{"compound": "monoclinic ZrO2", "system": "Y–Sc defect pair (Y_Zr–Sc_Zr), charge -1, spin 1/2, about C1 symmetry, nucleus: Sc with 7 O at 2.08 to 2.28 Å, part of the defect, 2.15 Å from the atom with the most spin", "method": "HSE06", "remark": "transition-metal guests' couplings missed their lab check; this charge is never the stable one", "principal ⁴⁵Sc hyperfine value (smallest in size) [MHz]": -12.7, "principal ⁴⁵Sc hyperfine value (middle in size) [MHz]": -13.5, "principal ⁴⁵Sc hyperfine value (largest in size) [MHz]": -14.0, "core-polarization part of the isotropic ⁴⁵Sc hyperfine coupling [MHz]": 1.59}